{"formula": "AlGaScN3", "sg": "P3m1", "xc": "r2SCAN", "remark": "doubtful", "harmonic average of the effective mass of holes over crystal directions [mₑ]": 0.771}
{"formula": "Tl2MgZnH6", "sg": "Fm-3m", "case": "+2.4% biaxial strain in the (110) plane", "xc": "WC", "remark": "doubtful", "harmonic average of the effective mass of holes over crystal directions [mₑ]": 0.490}
{"formula": "ordered WSe1.75S0.25", "sg": "Cm", "case": "-3% equibiaxial strain in (001)", "xc": "mBJ", "harmonic average of the effective mass of holes over crystal directions [mₑ]": 0.718}
{"formula": "InSc5N6", "sg": "Cmmm", "case": "-1% equibiaxial strain in (100)", "xc": "r2SCAN", "remark": "doubtful", "harmonic average of the effective mass of holes over crystal directions [mₑ]": 0.388}
{"formula": "As2SeS2", "case": "two-dimensional crystal, +2% in-plane biaxial strain", "xc": "PBE", "harmonic average of the effective mass of holes over crystal directions [mₑ]": 1.023, "energy difference ΔE with respect to the unstrained lattice [meV atom⁻¹]": 2.771, "mean in-plane stress (σxx + σyy)/2 (negative in compression) [N/m]": 0.423}
{"formula": "CrO3", "sg": "Ama2", "case": "uniaxial [100] strain of +1%", "xc": "PBE+D3(BJ)", "remark": "doubtful", "harmonic average of the effective mass of holes over crystal directions [mₑ]": 2.501}
{"formula": "ordered Ge0.75Si0.25O2", "sg": "P2/m", "case": "(010) in-plane biaxial strain of +2.4%, no out-of-plane cell relaxation", "xc": "PBE+D3(BJ)", "harmonic average of the effective mass of holes over crystal directions [mₑ]": 1.394}
{"formula": "ZnAlInO4", "sg": "R3m", "case": "+2% equibiaxial strain in (0001)", "xc": "PBE", "harmonic average of the effective mass of holes over crystal directions [mₑ]": 2.041, "energy difference ΔE with respect to the unstrained lattice [meV atom⁻¹]": 7.114, "average of the two in-plane principal stresses (tension taken as positive) [GPa]": 4.815}
{"formula": "GeSe", "case": "sheet, +0.8% uniaxial strain along a shortest lattice vector", "xc": "LDA", "harmonic average of the effective mass of holes over crystal directions [mₑ]": 0.121}
{"formula": "HfSiC2", "sg": "P63mc", "xc": "LAK", "harmonic average of the effective mass of holes over crystal directions [mₑ]": 1.202}
{"formula": "ordered Mg0.25Cd0.5Zn0.25O", "sg": "P3m1", "xc": "revPBE", "harmonic average of the effective mass of holes over crystal directions [mₑ]": 0.410}
{"formula": "ordered SnS1.5Se0.5", "case": "two-dimensional crystal", "xc": "PBEsol", "harmonic average of the effective mass of holes over crystal directions [mₑ]": 0.319}
{"formula": "ordered In0.2Al0.8N", "sg": "R-3m", "xc": "AM05", "remark": "doubtful", "harmonic average of the effective mass of holes over crystal directions [mₑ]": 0.835}
{"formula": "ordered W0.5Mo0.5Te2", "sg": "Cm", "xc": "LDA", "harmonic average of the effective mass of holes over crystal directions [mₑ]": 1.489}
{"formula": "Na2KSbI6", "sg": "P4/m", "xc": "PBE", "harmonic average of the effective mass of holes over crystal directions [mₑ]": 1.073}
{"formula": "ordered PbS0.5Te0.5", "sg": "C2/m", "xc": "PBEsol", "remark": "doubtful", "harmonic average of the effective mass of holes over crystal directions [mₑ]": 0.115}
{"formula": "ordered In0.5Sc0.25Al0.25N", "sg": "I-4", "xc": "r2SCAN", "remark": "doubtful", "harmonic average of the effective mass of holes over crystal directions [mₑ]": 3.714}
{"formula": "HfSiO4", "sg": "Cmmm", "case": "at 5 GPa", "xc": "GLLB-SC", "harmonic average of the effective mass of holes over crystal directions [mₑ]": 2.046}
{"formula": "ordered GeS0.125Se0.625Te0.25", "sg": "Pm", "xc": "LDA", "harmonic average of the effective mass of holes over crystal directions [mₑ]": 0.370}
{"formula": "InSc2YN4", "sg": "R3m", "case": "(0001) in-plane biaxial strain of -3.6%, no out-of-plane cell relaxation", "xc": "PBEsol", "harmonic average of the effective mass of holes over crystal directions [mₑ]": 0.395, "energy difference ΔE with respect to the unstrained lattice [meV atom⁻¹]": 52.89, "average of the two in-plane principal stresses (tension taken as positive) [GPa]": -20.41}
{"formula": "ordered InGa0.5Al0.5O3", "sg": "P-6m2", "case": "uniaxial [0001] strain of +1.6%", "xc": "optB88-vdW", "harmonic average of the effective mass of holes over crystal directions [mₑ]": 1.931}
{"formula": "AlBN2", "sg": "Pmma", "xc": "LDA", "harmonic average of the effective mass of holes over crystal directions [mₑ]": 1.766}
{"formula": "AgLiCl2", "sg": "R-3m", "case": "uniaxial [0001] strain of -2%", "xc": "r2SCAN", "harmonic average of the effective mass of holes over crystal directions [mₑ]": 1.082, "energy difference ΔE with respect to the unstrained lattice [meV atom⁻¹]": 0.923, "tension-positive uniaxial stress [GPa]": -0.753}
{"formula": "ordered Rb0.5Li0.5BaCl3", "sg": "P4/mmm", "case": "at a pressure of 3 GPa", "xc": "PW91", "remark": "doubtful", "harmonic average of the effective mass of holes over crystal directions [mₑ]": 4.591}